First-principles data

LAK on r²SCAN geometries gives an O atom (bonded to 2 In, 1 Ga and 1 Zn; 3.56 Å from the defect) at an O vacancy (charge 0; the missing O was bonded to 1 In and 2 Ga; nearest metals Ga at 1.4 Å, Ga at 1.5 Å, In at 2.3 Å, In at 3.3 Å and In at 3.7 Å) in amorphous InGaZnO4 quenched at 270 K/ps (remark: such values missed their lab check; a learned potential made the glass; includes a lasting rearrangement of the glass) a ¹⁷O NMR quadrupolar coupling parameter C_Q of 2.61 MHz.